First-principles data

| formula | case | theory | remark | NQCC C_Q for Ga-71 [MHz] |
|---|---|---|---|---|
| amorphous InGaZnO4 with a low mass density of 5.24 g cm⁻³ | Ga atom (bonded to 4 O at 1.82 to 1.86 Å), quenched structure 7, no defects | LAK on r2SCAN geometries | such values missed their lab check; a learned potential made the glass | -13.7 |